Computed values

gas-phase reaction Se(NEt2)2 + NH3 → Se(NH2)(NEt2) + HNEt2 by transition-state theory on CCSD(T)//ωB97M-V (remark: not checked against measurements; the barrier from the reactants' complex may be much higher) => base-10 logarithm of the per-molecule reaction rate in s⁻¹ at 200 °C and p(co-reactant) = 100 Pa -13.4, base-10 logarithm of the per-molecule reaction rate in s⁻¹ at 300 °C and p(co-reactant) = 100 Pa -10.8, base-10 logarithm of the per-molecule reaction rate in s⁻¹ at 400 °C and p(co-reactant) = 100 Pa -8.9
gas-phase reaction Ni(EtCp)2 + NH3 → Ni(EtCp)(NH2) + EtCpH by transition-state theory on r2SCAN-D4//PBE0-D3(BJ) (remark: not checked against measurements; the saddle lies below the separated products; the barrier from the reactants' complex may be much higher) => base-10 logarithm of the per-molecule reaction rate in s⁻¹ at 200 °C and p(co-reactant) = 100 Pa -10.5, base-10 logarithm of the per-molecule reaction rate in s⁻¹ at 300 °C and p(co-reactant) = 100 Pa -8.3, base-10 logarithm of the per-molecule reaction rate in s⁻¹ at 400 °C and p(co-reactant) = 100 Pa -6.7